First-principles data

| Formula | Symmetry | Case | Functional | Remark | Site spin magnetisation (Voronoi-cell integration) [electrons] |
|---|---|---|---|---|---|
| GaP | - | Sn dopant on a P site, charge +1, spin 1, about C3v symmetry, nucleus: P with 4 Ga at 2.34 to 2.36 Å, 3.9 Å from the atom with the most spin, mean of 3 alike | r2SCAN on HSE06 geometries | the ground state is unsure | 0.020 |
| monoclinic ZrO2 | P21/c | Os on Zr's site, charge +1, spin 3/2, about C1 symmetry, nucleus: Zr with 7 O at 2.04 to 2.25 Å, 3.22 Å from the atom with the most spin | DD-PBE0 on HSE06 geometries | - | 0.003 |
| α-Al2O3 | - | Mn dopant on an Al site, charge 0, spin 2, about C1 symmetry, nucleus: Mn with 6 O at 1.88 to 2.08 Å, part of the defect and with the most spin | DD-PBE0 on HSE06 geometries | - | 3.750 |
| HfZrO4 | Pc | Ga on Hf's site next to Y on Zr's site, polar orthorhombic phase, Hf and Zr in alternate (001) planes, charge -1, spin 1/2, about C1 symmetry, nucleus: O with 2 Hf at 2.03 to 2.23 Å and 1 Zr at 2.18 Å, 2.51 Å from the atom with the most spin | r2SCAN on HSE06 geometries | this charge is never the stable one | 0.136 |
| 4H-SiC | - | complex formed by a B dopant on a C site and a Si antisite on the C site, 4H polytype, charge 0, spin 1/2, on the quasi-cubic site of C and the quasi-cubic site of C, about C1 symmetry, nucleus: Si with 4 Si at 2.16 to 2.20 Å, part of the defect, 2.95 Å from the atom with the most spin | DD-PBE0 on HSE06 geometries | - | 0.176 |
| HfSiO4 | I41/amd | complex formed by a B dopant on a Si site and a N dopant on an O site, charge -1, spin 1/2, about Cs symmetry, nucleus: Hf with 7 O at 2.12 to 2.30 Å and 1 N at 2.18 Å, 2.18 Å from the atom with the most spin | DD-PBE0 on HSE06 geometries | - | 0.004 |
| GaN | - | complex formed by a B dopant on a Ga site and a Mn dopant on a Ga site, charge 0, spin 2, about C1 symmetry, nucleus: Ga with 4 N at 1.95 to 1.96 Å, 3.18 Å from the atom with the most spin | PBEsol on HSE06 geometries | - | 0.011 |
| zincblende Si0.5Ge0.5 | F-43m | Tc dopant on a Si site, an ordered alloy, charge 0, spin 1/2, about D2d symmetry, nucleus: Si with 4 Ge at 2.40 Å, 7.84 Å from the atom with the most spin, mean of 4 alike | DD-PBE0 on HSE06 geometries | - | 0.002 |